Simulation summary

Q: What does the study of a defect in HSE06 (with r2SCAN's lattice and size correction) give for the H interstitial in α-Ga2O3?
A: The H⁺ interstitial formation energy at the valence band edge with respect to gas-phase H2 (HSE06 hybrid functional) is -1.87 eV.

Task: estimate the the study of a defect in HSE06 (with r2SCAN+rVV10's lattice and size correction) result for the H interstitial in TiSn7O16 (#5).
Answer: H⁺ interstitial formation energy at the valence band edge with respect to gas-phase H2 (HSE06 hybrid functional) -2.62 eV

Task: estimate the the study of a defect in HSE06 (with r2SCAN+rVV10's lattice and size correction) result for the H interstitial in Rb3Hg2F7 (#63).
Answer: H⁺ interstitial formation energy at the valence band edge with respect to gas-phase H2 (HSE06 hybrid functional) -2.08 eV

Q: What does the study of a defect in HSE06 (with r2SCAN+rVV10's lattice and size correction) give for interstitial H in NaInMo2O8 (I-4)?
A: The H⁺ interstitial formation energy at the valence band edge with respect to gas-phase H2 (HSE06 hybrid functional) is -2.28 eV.

Q: What does the study of a defect in HSE06 (with r2SCAN's lattice and size correction) give for the H interstitial in NaSrInO3 (#12)?
A: The H⁺ interstitial formation energy at the valence band edge with respect to gas-phase H2 (HSE06 hybrid functional) is -1.85 eV.

Q: What does the study of a defect in HSE06 (with r2SCAN's lattice and size correction) give for the H interstitial in Na3Sr2SbO6 (#70)?
A: The H⁺ interstitial formation energy at the valence band edge with respect to gas-phase H2 (HSE06 hybrid functional) is -1.96 eV.